DFT results

Formula; Case; Theory; Remark; Log10 of the rate constant of the reaction from the adsorbed state in s⁻¹ (250 °C)
SiOCH model surface of methylated a-SiO2 (2.8 Si-CH3/nm², 1.4 OH/nm²); reaction O-H* + SiH(NMe2)3 → O-Si(NMe2)3* + H2 (SiH(NMe2)3 = tris(dimethylamino)silane), surface cell area 1.45 nm², p = 10 Pa; transition-state theory on optB88-vdW//r²SCAN+rVV10; "r2SCAN+rVV10 missed its lab check on sticking probabilities; one patch of a glass that a learned potential made; the slab may have a lower form; with estimated vibrations"; -5.3